First-principles data

Task: estimate the GGA-PBEsol result for magnesium cadmium selenide (MgCdSe₂) [R3m].
Answer: shear modulus (Hill average) 15.18 GPa, Young's modulus (Hill average) 41.35 GPa, elastic constant C11 75.33 GPa, elastic constant C12 40.04 GPa and elastic constant C13 35.08 GPa

Task: estimate the PET-OMAD-S (machine-learned potential) result for Zn₂BeSeTe₂ [P3m1].
Answer: shear modulus (Hill average) 28.45 GPa, Young's modulus (Hill average) 72.85 GPa, elastic constant C11 96.85 GPa, elastic constant C12 34.54 GPa, elastic constant C13 30.33 GPa and elastic constant C33 113.9 GPa

Task: estimate the SevenNet-l3i5+D3(BJ) (machine-learned potential) result for Cs2PdS2 [Immm].
Answer: shear modulus (Hill average) 15.81 GPa, Young's modulus (Hill average) 41.26 GPa, Poisson's ratio (Hill average) 0.305, longitudinal speed of sound in a polycrystal 3.347 km/s, transverse speed of sound in a polycrystal 1.773 km/s and elastic Debye temperature 192.4 K

Task: estimate the PET-MAD-S 1.6+D3(BJ) (machine-learned potential) result for SnGeSi₄N₈ [Pm].
Answer: shear modulus (Hill average) 90.95 GPa, Young's modulus (Hill average) 234.5 GPa, Poisson's ratio (Hill average) 0.289, Vickers hardness (empirical estimate) 13.73 GPa, longitudinal speed of sound in a polycrystal 8.460 km/s and transverse speed of sound in a polycrystal 4.606 km/s

Q: What does r²SCAN give for nickel germanide (Ni₇Ge) [P6̄m2] (remark: doubtful)?
A: The shear modulus (Hill average) is 80.78 GPa, the Young's modulus (Hill average) is 214.5 GPa, the elastic constant C11 is 337.6 GPa, the elastic constant C12 is 143.1 GPa, the elastic constant C13 is 141.8 GPa and the elastic constant C33 is 341.2 GPa.

Q: What does MACE-MPA-0 (machine-learned potential) give for Pb5Mg2Se2Te5 [R3m]?
A: The shear modulus (Hill average) is 20.77 GPa, the Young's modulus (Hill average) is 53.48 GPa, the elastic constant C11 is 64.38 GPa, the elastic constant C12 is 27.72 GPa, the elastic constant C13 is 31.82 GPa and the elastic constant C33 is 66.81 GPa.

In experiments on Sb (R-3m), the shear modulus is 19.719 GPa (wire) and the Young's modulus is 77.9 GPa (as-cast).
Task: estimate the HSE06+D3(BJ) result for Sb [C2/m].
Answer: shear modulus (Hill average) 30.99 GPa and Young's modulus (Hill average) 77.09 GPa

Task: estimate the rev-vdW-DF2 result for W₂CrMn intermetallic [Fm3̄m] (remark: doubtful).
Answer: shear modulus (Hill average) 120.3 GPa, Young's modulus (Hill average) 319.0 GPa, elastic constant C11 482.9 GPa, Poisson's ratio (Hill average) 0.325, longitudinal speed of sound in a polycrystal 5.611 km/s and transverse speed of sound in a polycrystal 2.856 km/s

Task: estimate the HISS result for Mn₂AlZn intermetallic [P4/mmm] (remark: doubtful).
Answer: shear modulus (Hill average) 58.60 GPa, Young's modulus (Hill average) 140.7 GPa, elastic constant C11 129.7 GPa, elastic constant C12 58.29 GPa, elastic constant C13 51.18 GPa and elastic constant C33 123.5 GPa

Task: estimate the MACE-MPA-0 (machine-learned potential) result for MgCd₂Sc₆In₃ intermetallic [C2/m].
Answer: shear modulus (Hill average) 28.39 GPa, Young's modulus (Hill average) 73.69 GPa, Poisson's ratio (Hill average) 0.298, longitudinal speed of sound in a polycrystal 4.317 km/s, transverse speed of sound in a polycrystal 2.316 km/s and elastic Debye temperature 272.4 K

Task: estimate the r²SCAN result for CrPt9Au2 [P4/mmm] (remark: doubtful).
Answer: shear modulus (Hill average) 61.97 GPa, Young's modulus (Hill average) 171.0 GPa, elastic constant C11 298.9 GPa, elastic constant C12 209.6 GPa, elastic constant C13 205.0 GPa and elastic constant C33 301.8 GPa

Q: What does PET-OMat-S (machine-learned potential) give for iron manganese telluride (FeMn₂Te₄) [C2/m]?
A: The shear modulus (Hill average) is 27.44 GPa, the Young's modulus (Hill average) is 66.09 GPa, the Poisson's ratio (Hill average) is 0.204, the longitudinal speed of sound in a polycrystal is 3.261 km/s, the transverse speed of sound in a polycrystal is 1.988 km/s and the elastic Debye temperature is 229.5 K.

Q: What does SevenNet-l3i5 (machine-learned potential) give for RuCoNiAl₃ intermetallic [P3̄m1] (ordered P3̄m1 structure with 100% unlike-atom pairs)?
A: The shear modulus (Hill average) is 62.88 GPa, the Young's modulus (Hill average) is 169.0 GPa, the highest zone-centre vibration of the computed cell is 324.4 cm⁻¹, the energy relative to the P3m1 order is -8.398 meV/atom, the Poisson's ratio (Hill average) is 0.344 and the longitudinal speed of sound in a polycrystal is 6.284 km/s.

Q: What does PET-OMat-S (machine-learned potential) give for V₂CoPd₉ intermetallic [P4/mmm]?
A: The shear modulus (Hill average) is 75.80 GPa, the Young's modulus (Hill average) is 197.2 GPa, the elastic constant C11 is 232.1 GPa, the elastic constant C12 is 128.7 GPa, the elastic constant C13 is 134.2 GPa and the elastic constant C33 is 223.4 GPa.

Q: What does MACE-MPA-0 (machine-learned potential) give for ScTi₅Fe₄Cu₂ intermetallic [I4/mmm]?
A: The shear modulus (Hill average) is 57.24 GPa, the Young's modulus (Hill average) is 151.0 GPa, the elastic constant C11 is 218.9 GPa, the elastic constant C12 is 92.78 GPa, the elastic constant C13 is 108.0 GPa and the elastic constant C33 is 198.6 GPa.

Task: estimate the GGA-PBEsol result for Sn₂Be₂P₃Sb [C2].
Answer: shear modulus (Hill average) 44.77 GPa, Young's modulus (Hill average) 110.7 GPa, Poisson's ratio (Hill average) 0.237, longitudinal speed of sound in a polycrystal 5.323 km/s and transverse speed of sound in a polycrystal 3.126 km/s

Q: What does PET-MAD-S 1.6 (machine-learned potential) give for Cd2Hg2Se3Te [P3m1]?
A: The shear modulus (Hill average) is 12.38 GPa, the Young's modulus (Hill average) is 33.97 GPa, the elastic constant C11 is 62.61 GPa, the elastic constant C12 is 37.33 GPa, the elastic constant C13 is 30.24 GPa and the elastic constant C33 is 76.19 GPa.

Q: What does PET-MAD-S 1.6 (machine-learned potential) give for RuP [Immm]?
A: The shear modulus (Hill average) is 41.81 GPa, the Young's modulus (Hill average) is 118.2 GPa, the Poisson's ratio (Hill average) is 0.414, the longitudinal speed of sound in a polycrystal is 5.897 km/s, the transverse speed of sound in a polycrystal is 2.261 km/s and the elastic Debye temperature is 321.4 K.

Task: estimate the PET-OMat-S (machine-learned potential) result for W₅TaNi₂ intermetallic [P4̄m2].
Answer: shear modulus (Hill average) 109.8 GPa, Young's modulus (Hill average) 289.2 GPa, elastic constant C11 514.2 GPa, elastic constant C12 134.7 GPa, elastic constant C13 138.4 GPa and elastic constant C33 516.6 GPa

Q: What does SevenNet-0 (machine-learned potential) give for TiNi₂Pd intermetallic [P4/mmm] (remark: doubtful: it relaxed to a cell whose proportions differ from the given one's by over 8%)?
A: The shear modulus (Hill average) is 58.23 GPa, the Young's modulus (Hill average) is 157.5 GPa, the elastic constant C11 is 242.4 GPa, the elastic constant C12 is 142.1 GPa, the elastic constant C13 is 155.2 GPa and the elastic constant C33 is 214.5 GPa.

Task: estimate the MACE-MPA-0 (machine-learned potential) result for Hf₅C₄P [Immm].
Answer: shear modulus (Hill average) 148.0 GPa, Young's modulus (Hill average) 361.1 GPa, Poisson's ratio (Hill average) 0.220, longitudinal speed of sound in a polycrystal 5.879 km/s, transverse speed of sound in a polycrystal 3.523 km/s and elastic Debye temperature 487.0 K

Q: What does MACE-MPA-0 (machine-learned potential) give for strontium calcium iridium selenide (Sr₂CaIrSe₆) [P2₁/c]?
A: The shear modulus (Hill average) is 9.04 GPa, the Young's modulus (Hill average) is 24.90 GPa, the Poisson's ratio (Hill average) is 0.377, the longitudinal speed of sound in a polycrystal is 2.910 km/s, the transverse speed of sound in a polycrystal is 1.293 km/s and the elastic Debye temperature is 144.7 K.

Task: estimate the PET-OMat-S (machine-learned potential) result for Ru₃CoCu₆Al₂ intermetallic [Cm].
Answer: shear modulus (Hill average) 37.38 GPa, Young's modulus (Hill average) 104.5 GPa, Poisson's ratio (Hill average) 0.397, longitudinal speed of sound in a polycrystal 5.016 km/s, transverse speed of sound in a polycrystal 2.073 km/s and elastic Debye temperature 299.4 K

Q: What does PET-MAD-S 1.6 (machine-learned potential) give for rubidium potassium copper antimonide (RbK₂Cu₃Sb₂) [R3̄m]?
A: The shear modulus (Hill average) is 10.43 GPa, the Young's modulus (Hill average) is 26.91 GPa, the elastic constant C11 is 33.20 GPa, the elastic constant C12 is 13.65 GPa, the elastic constant C13 is 14.67 GPa and the elastic constant C33 is 40.24 GPa.

Task: estimate the MACE-MPA-0 (machine-learned potential) result for Ti₃Ru₅ intermetallic [Cmmm].
Answer: shear modulus (Hill average) 78.63 GPa, Young's modulus (Hill average) 213.2 GPa, Poisson's ratio (Hill average) 0.355, longitudinal speed of sound in a polycrystal 6.116 km/s, transverse speed of sound in a polycrystal 2.896 km/s and elastic Debye temperature 399.1 K

Q: What does MACE-MPA-0 (machine-learned potential) give for zirconium cobalt antimonide (ZrCo₂Sb₂) [P3̄m1]?
A: The shear modulus (Hill average) is 15.88 GPa, the Young's modulus (Hill average) is 45.47 GPa, the elastic constant C11 is 162.2 GPa, the elastic constant C12 is 89.59 GPa, the elastic constant C13 is 82.88 GPa and the elastic constant C33 is 161.6 GPa.

Q: What does r²SCAN give for Ca₄HgPb₂ intermetallic [R3̄m]?
A: The shear modulus (Hill average) is 24.51 GPa, the Young's modulus (Hill average) is 59.42 GPa, the elastic constant C11 is 67.49 GPa, the elastic constant C12 is 18.20 GPa, the elastic constant C13 is 18.12 GPa and the elastic constant C33 is 65.84 GPa.

Q: What does MACE-MPA-0 (machine-learned potential) give for MgPbSnS3 [P3m1]?
A: The shear modulus (Hill average) is 24.88 GPa, the Young's modulus (Hill average) is 65.00 GPa, the elastic constant C11 is 79.97 GPa, the elastic constant C12 is 37.36 GPa, the elastic constant C13 is 44.23 GPa and the elastic constant C33 is 94.83 GPa.

Task: estimate the MACE-MPA-0 (machine-learned potential) result for Zr₄CN [I4̄m2].
Answer: shear modulus (Hill average) 73.75 GPa, Young's modulus (Hill average) 188.8 GPa, elastic constant C11 257.5 GPa, elastic constant C12 97.79 GPa, elastic constant C13 102.1 GPa and elastic constant C33 184.0 GPa

Task: estimate the PET-OMat-S (machine-learned potential) result for WNi₇ intermetallic [Fm3̄m].
Answer: shear modulus (Hill average) 93.32 GPa, Young's modulus (Hill average) 245.0 GPa, elastic constant C11 292.8 GPa, elastic constant C12 180.5 GPa, elastic constant C44 131.2 GPa and Poisson's ratio (Hill average) 0.313

Task: estimate the Stillinger-Weber (force field) result for Hg₆S₂Se₃Te [Pm].
Answer: shear modulus (Hill average) 18.96 GPa, Young's modulus (Hill average) 50.94 GPa, Poisson's ratio (Hill average) 0.344, longitudinal speed of sound in a polycrystal 3.135 km/s, transverse speed of sound in a polycrystal 1.531 km/s and elastic Debye temperature 168.8 K

Q: What does LDA give for cubic perovskite TaNaO₃?
A: The shear modulus (Hill average) is 119.1 GPa, the Young's modulus (Hill average) is 302.5 GPa, the elastic constant C11 is 506.0 GPa, the elastic constant C12 is 76.41 GPa and the elastic constant C44 is 78.43 GPa.